Computed values

- low-density amorphous InGaZnO₄ (5.24 g/cm³), In atom (bonded to 4 O at 1.99 to 2.14 Å), quenched sample no. 3, free of defects: HSE06 on r2SCAN geometries (remark: such values missed their lab check, which had only other elements; a learned potential made the glass) QCC C_Q for In-115 -316 MHz